Computed values

We ran HSE06 ΔSCF on r2SCAN+rVV10 geometries on a surface Mg atom (bonded to 5 O, and to F of the adsorbate; 1.1 Å below the adsorbate-free surface's top heavy atom; Mg-O 1.99 to 2.16 Å, Mg-adsorbate F 1.96 Å) beside reacted WF6 (split into F5OW (with O from the slab, with no bond to the surface) and F (on Mg)) on hydroxylated MgO(111) surface with 13.1 bridging OH groups per nm² (areal coverage of 1.09 per square nanometer) (remark: its lab check passed, but had no case like this; other products may be lower) and found that its Mg 2p3/2 relative binding energy (substrate line set to zero) is 0.43 eV.